compound, case, method, remark, "removal energy (at the easiest site found, with any ligands taken from the surface) [eV]"
"initially bare diamond(100), with symmetric dimers (2×1), after adsorbing 19.8 F per nm²", "removal of one surface atom as CF3(g), 1.01 nm² cell", HSE06//r²SCAN+rVV10, "not checked against measurements; a rebuilt layer, which a real surface needn't reach; an upper bound; r2SCAN+rVV10's magnetism here may be an artefact; this coverage is unstable against its neighbours, or a lower structure was missed", 0.45
"Cl-adsorbed Si(100) (θ = 1.7 Cl/nm², clean starting surface: p(2×2), buckled dimers)", "removal of one surface atom as SiCl(g), 1.18 nm² surface cell", HSE06//r²SCAN+rVV10, not checked against measurements; an upper bound, 5.94
clean (110) surface of InP following HBr adsorption to a coverage of 2.0 molecules/nm², "removal of one surface atom as InBr(g), 1.47 nm² surface cell", rev-vdW-DF2//r²SCAN+rVV10, not checked against measurements; an upper bound, 2.35
one-layer-thick MoS2 with 2.9 × 10¹⁴ S atoms/cm² each replaced by 2 O, "removal of one surface atom as SO(g), 1.40 nm² surface cell", RPBE//r²SCAN+rVV10, "not checked against measurements; a rebuilt layer, which a real surface needn't reach; an upper bound; its electronic state is in doubt; this coverage is unstable against its neighbours, or a lower structure was missed", 0.32
"F-substituted β-Si3N4(0001) (rearranged, initially clean, 4.0 N replaced per nm², 3 F per replaced N)", "removal of one surface atom as SiF4(g), 1.50 nm² surface cell", RPBE//r²SCAN+rVV10, "not checked against measurements; a rebuilt layer, which a real surface needn't reach; an upper bound", 4.19
"AlN(10-10), with one OH on each top Al and one H on each top N, after adsorbing 6.5 HCl per nm²", "removal of one surface atom as NH3(g), 0.93 nm² surface cell", RPBE//r²SCAN+rVV10, "not checked against measurements; a rebuilt layer, which a real surface needn't reach; an upper bound; the starting surface has a lower form", 1.47
clean Cu(100) surface after uptake of 15.8 Br atoms/nm², "removal of one surface atom as Cu(g), 1.01 nm² surface cell", r²SCAN+rVV10, "not checked against measurements; a rebuilt layer, which a real surface needn't reach; an upper bound", 4.09
bixbyite-type In2O3(111) with 3.4 HCl per nm² adsorbed on the clean surface, "removal of one surface atom as H2O(g), 1.78 nm² surface cell", rev-vdW-DF2//r²SCAN+rVV10, not checked against measurements; an upper bound, 0.72
"4H-SiC(0001) with 1 ML of OH atop Si, after OH-to-F exchange at 12.2 sites per nm²", "removal of one surface atom as SiF4(g), 0.98 nm² surface cell", rev-vdW-DF2//r²SCAN+rVV10, "not checked against measurements; a rebuilt layer, which a real surface needn't reach; an upper bound; on the hexagonally stacked one of this polytype's two terraces; the starting surface has a lower form", 8.74
"anatase TiO2 (001), hydroxylated with 4.7 terminal OH per nm², at a HF coverage of 6.2 per nm²", "removal of one surface atom as TiF4(g), 1.28 nm² surface cell", rev-vdW-DF2//r²SCAN+rVV10, "not checked against measurements; a rebuilt layer, which a real surface needn't reach; an upper bound", 3.05
"rearranged form of amorphous InGaZnO4 with OH, after replacing 6.9 OH per nm² by F", "removal of one surface atom as GaF3(g), 1.16 nm² cell", RPBE//r²SCAN+rVV10, not checked against measurements; an upper bound; one patch of a glass that a learned potential made, 4.35
"Br-substituted β-Ga2O3(010) (rearranged, initially clean, 5.1 O replaced per nm², 2 Br per replaced O)", "removal of one surface atom as GaBr3(g), 1.37 nm² surface cell", r²SCAN+rVV10, "not checked against measurements; a rebuilt layer, which a real surface needn't reach; an upper bound", 0.85
clean TiN(100) surface after uptake of 16.8 F atoms/nm², "removal of one surface atom as NF3(g), 0.71 nm² surface cell", RPBE//r²SCAN+rVV10, "not checked against measurements; a rebuilt layer, which a real surface needn't reach; an upper bound; the slab may be too thin", 12.97
clean Ru(0001) surface after uptake of 23.8 F atoms/nm², "removal of one surface atom as RuF4(g), 0.76 nm² surface cell", rev-vdW-DF2//r²SCAN+rVV10, "not checked against measurements; a rebuilt layer, which a real surface needn't reach; an upper bound", 1.62
"initially bare α-Al2O3(0001), after adsorbing 15.3 HF per nm²", "removal of one surface atom as AlF3(g), 1.37 nm² cell", rev-vdW-DF2//r²SCAN+rVV10, "not checked against measurements; a rebuilt layer, which a real surface needn't reach; an upper bound", 4.61
"initially bare rutile SnO2(110), after adsorbing 7.0 HCl per nm²", "removal of one surface atom as H2O(g), 1.29 nm² cell", r²SCAN+rVV10, "not checked against measurements; a rebuilt layer, which a real surface needn't reach; an upper bound; sensitive to the slab's thickness", 0.73
clean Pt(111) surface after uptake of 3.7 I atoms/nm², "removal of one surface atom as Pt(g), 0.80 nm² surface cell", RPBE//r²SCAN+rVV10, not checked against measurements; an upper bound, 5.29
clean Al(110) surface after uptake of 17.8 O atoms/nm², "removal of one surface atom as Al(g), 0.90 nm² surface cell", r²SCAN+rVV10, "not checked against measurements; a rebuilt layer, which a real surface needn't reach; an upper bound", 4.08
clean Ir(111) surface after uptake of 7.9 Cl atoms/nm², "removal of one surface atom as IrCl3(g), 0.76 nm² surface cell", r²SCAN+rVV10, not checked against measurements; an upper bound, 6.85
"α-cristobalite SiO2(101) with 4.9 single silanols per nm², after adsorbing 4.9 HF per nm²", "removal of one surface atom as H2O(g), 1.63 nm² cell", HSE06//r²SCAN+rVV10, not checked against measurements; an upper bound, 0.58
"Si0.5Ge0.5(100)-(2×1), with one H on each dimer atom, after replacing 4.9 H per nm² by I", "removal of one surface atom as GeI(g), 1.23 nm² cell", HSE06//r²SCAN+rVV10, not checked against measurements; an upper bound; one random arrangement of the alloy, 4.48
"initially bare wurtzite ZnO(10-10), after replacing 1.5 O per nm² by 2 Br each", "removal of one surface atom as ZnBr2(g), 1.34 nm² cell", r²SCAN+rVV10, not checked against measurements; an upper bound, 3.88
"MgO(111) pre-hydroxylated to 13.1 bridging OH per nm², with 2.2 HF per nm² subsequently adsorbed", "removal of one surface atom as MgF2(g), 0.92 nm² surface cell", r²SCAN+rVV10, "not checked against measurements; a rebuilt layer, which a real surface needn't reach; an upper bound", 7.06
"initially bare NiAl(110), after adsorbing 8.7 O per nm²", "removal of one surface atom as NiO(g), 0.92 nm² cell", RPBE//r²SCAN+rVV10, "not checked against measurements; a rebuilt layer, which a real surface needn't reach; an upper bound; r2SCAN+rVV10's magnetism here may be an artefact", 6.00
"fluorinated monoclinic ZrO2(001) with 7.5 bridging fluorine atoms per nm², after adsorbing 3.7 HF molecules per nm²", "removal of one surface atom as H2O(g), 1.07 nm² surface cell", rev-vdW-DF2//r²SCAN+rVV10, not checked against measurements; an upper bound, 1.96
"(100) face of cubic TaN carrying 10.4 adsorbed chlorine atoms per nm², with no adsorbates beforehand", "removal of one surface atom as TaCl(g), 0.77 nm² surface cell", rev-vdW-DF2//r²SCAN+rVV10, "not checked against measurements; a rebuilt layer, which a real surface needn't reach; an upper bound; r2SCAN+rVV10's magnetism here may be an artefact; the slab may be too thin; the starting surface has a lower form", 7.59
"initially bare amorphous HfO2, after adsorbing 10.0 HCl per nm²", "removal of one surface atom as HfCl4(g), 1.20 nm² cell", rev-vdW-DF2//r²SCAN+rVV10, "not checked against measurements; a rebuilt layer, which a real surface needn't reach; an upper bound; one patch of a glass that a learned potential made", 1.28
"initially bare Mo(100), after adsorbing 5.1 N per nm²", "removal of one surface atom as Mo(g), 0.79 nm² cell", rev-vdW-DF2//r²SCAN+rVV10, not checked against measurements; an upper bound; r2SCAN+rVV10's magnetism here may be an artefact, 7.97
initially clean Ge(100)-p(2×2) with buckled dimers after adsorption of 4.7 HCl molecules per nm², "removal of one surface atom as GeCl2(g), 1.28 nm² surface cell", HSE06//r²SCAN+rVV10, "not checked against measurements; a rebuilt layer, which a real surface needn't reach; an upper bound", 1.88
"chlorine-modified NiSi(010) (initially bare, 14.2 adsorbed Cl/nm², Pnma indexing with b as the smallest lattice constant)", "removal of one surface atom as Ni(g), 1.13 nm² surface cell", r²SCAN+rVV10, "not checked against measurements; a rebuilt layer, which a real surface needn't reach; an upper bound; the starting surface has a lower form", 5.33
bixbyite-type Y2O3(111) with 1.5 HF per nm² adsorbed on the clean surface, "removal of one surface atom as H2O(g), 1.94 nm² surface cell", RPBE//r²SCAN+rVV10, not checked against measurements; an upper bound, 2.62
clean RuAl(110) surface after uptake of 8.0 H atoms/nm², "removal of one surface atom as Ru(g), 1.00 nm² surface cell", rev-vdW-DF2//r²SCAN+rVV10, not checked against measurements; an upper bound; r2SCAN+rVV10's magnetism here may be an artefact, 7.80